Calculated properties

DFT (r2SCAN) gives a substitutional fluorine impurity (F_O) in amorphous In-Ga-Zn-O of composition In:Ga:Zn = 1:1:2 (at an O site originally bonded to In at 2.04 Å, Zn at 2.07 Å, Zn at 2.10 Å, In at 2.17 Å) (remark: a learned potential made the glass; not checked against measurements; one site in one model; in a larger cell the conduction band may take its electrons) an E_c − ε(1+/1-) of -0.38 eV. r²SCAN-D4//ωB97X-D3(BJ) predicts that the reactant complex of the gas-phase reaction Hf(CH3O)3Cp + Si(OH)(NH2)3 → Hf(OSi(NH2)3)(CH3O)2Cp + CH3OH (singlet; second reactant: a molecular model of a silanol on nitride; surface modeled: silicon nitride) (remark: not checked against measurements) has a H_rel (298 K, separated reactants as zero) of -57.4 kJ/mol. r²SCAN with semicore states gives an O atom (bonded to 4 Zn at 1.91 to 2.05 Å) in amorphous In-Zn oxide (In:Zn = 1:3) (defect-free, quenched sample 1) (remark: such values missed their lab check; a learned potential made the glass) a ¹⁷O C_Q of -2.30 MHz. CCSD(T)//ωB97X-D3(BJ) gives the gas-phase dissociative electron attachment e⁻ + C3F6 → C2F3⁻ + CF3 (parent molecule: hexafluoropropene) (remark: not checked against measurements) a thermochemical threshold at 0 K of 2.34 eV. LAK on r²SCAN geometries gives an O atom (bonded to 2 In and 2 Zn at 2.03 to 2.16 Å) in amorphous InGaZnO4 of low density (5.24 g/cm³) (defect-free, quenched sample 2) (remark: such values missed their lab check; a learned potential made the glass; the sign means little, as η is near 1) a ¹⁷O C_Q of -2.15 MHz. r²SCAN+rVV10 predicts that a ferroelectric o-phase (Pca21) ZrO₂ (001) layer between two grounded Ta (110) contacts (8 cation planes thick, bcc Ta strained to fit the film, abrupt single-domain model, polarization counted from cubic fluorite, planes counted from the interface that the polarization points away from) (remark: not checked against measurements) has an average atoms-in-molecules (AIM) charge per cation in cation layer 7 of 2.67 e and an average atoms-in-molecules (AIM) charge per cation in cation layer 8 of 2.23 e. DFT (r2SCAN) gives the (B_Si–Cᵢ) defect complex in Si (charge 0, C2v symmetry, local vibrational mode: the 3rd highest of 4, an asymmetric Si-B-Si stretch) a mode kinetic energy fraction on the defect B of 0.78, a kinetic energy fraction of the mode localized on the larger contributor of the 2 Si neighbors at 2.04 Å from the defect B of 0.11, a squared amplitude of the normalised mass-weighted eigenvector on a Si atom 2.04 Å from the defect B, smaller of 2 such values of 0.11 and a displacement angle θ relative to ⟨110⟩ (defect B) of 1 degrees. ωB97M-V/SMD//B3LYP-D4 predicts that the 2nd Si-N hydrolysis intermediate (Si nitride model cluster: Si(OH)₂F-NHSiH₃, assisting species: H₃PO₄, solvent: water) (3 further explicit waters, etchant at 1 mol/L, associative path; at this point: adduct) has a Wiberg bond order between the central Si and the leaving N of 0.54, a central Si atomic charge (IAO) of 1.91 e and an IAO charge q(N) of the leaving atom of -0.98 e. rev-vdW-DF2 predicts that RuO(CH₂CHCHCH₂) on Ru(0001) has a net Bader charge of the adsorbate of -0.70 e, a work function shift on adsorption at 1 adsorbate per 1.02 nm² of -0.69 eV and a harmonic ν_max of the adsorbate of 3054 cm^-1. r²SCAN+rVV10 predicts that one NH3 molecule in hydrogenated amorphous silicon carbonitride (SiCN:H) with 39% H (modelled as Si36N22C28H54) (at one cell's bottleneck, centred 1.84 Å from the nearest atom of the undisturbed glass, closest contact H to H 1.97 Å, at the transition state) (remark: the glass is a bond-switching model) has a total Bader charge of the molecule of 0.01 e, a maximum intramolecular bond distance of 1.020 Å, a max. atomic displ. (host atoms) of 1.13 Å and a glass strain energy of 0.21 eV. r²SCAN-D4//ωB97X-D3(BJ) gives the gas-phase reaction Ru(C2H5)Cp(CO)2 + cyclo[NHSiH2NHSiH2] → Ru(NHSiH2NHSiH2CH2CH3)Cp(CO)2 (second reactant: a molecular model of a silazane ring of two Si; surface modeled: silicon nitride) (remark: not checked against measurements; a structure keeps a stray imaginary mode) a singlet TS enthalpy relative to isolated reactants (T = 298 K) of 188.0 kJ/mol. ωB97M-V//ωB97X-D3(BJ) predicts that gaseous LaHCl (name: chlorohydridolanthanum) (remark: not checked against measurements) has an adiabatic electron affinity of 1.03 eV. ωB97M-V//r²SCAN+rVV10 predicts that MoO2Cl2 adsorbed on a full inhibitor layer of ethanol (bound by EtOH + OH* → C2H5O* + H2O; 4.5 per nm²), less one molecule per cell, on hydroxylated ZrO₂(-111) in the monoclinic phase, with 4.5 bridging OH/nm² (1.33 nm² cell) (remark: not checked against measurements; includes a rearrangement of the surface) has an energy change on adsorption of the intact molecule (negative if bound) of -2.36 eV. DFT-PBEsol gives W on Ir's site at the 1/2⟨110⟩ edge dislocation in Ir (Fm-3m) (Burgers vector 1/2⟨110⟩, line along ⟨112⟩, glide plane (111), one defect per 9.4 Å of line) a nearest-neighbor distance of W in the bulk of 2.69 Å and a q_Löwdin(W), bulk of 0.16 e. HSE06 on r²SCAN geometries predicts that an In atom (bonded to 5 O at 2.03 to 2.27 Å) in a-InGaZnO (In:Ga:Zn = 5:1:3) (defect-free, quenched sample 4) (remark: such values missed their lab check, which had only other elements; a learned potential made the glass) has an indium-115 quadrupolar coupling C_Q of -223 MHz. transition-state theory on r²SCAN+rVV10 gives Mo(CO)6 adsorbed on a full inhibitor layer of hexanethiol (bound by HexSH + OH* → C6H13S* + H2O; 4.5 per nm²) on amorphous Al2O3 with 7.2 OH per nm² (1.11 nm² cell, gas at 10 Pa) (remark: not checked against measurements; one patch of a glass that a learned potential made; the slab has a lower form; with estimated vibrations) a log10(equilibrium coverage) of the molecularly adsorbed species at 250 °C, as a fraction of sites and with reactions neglected of -9.0.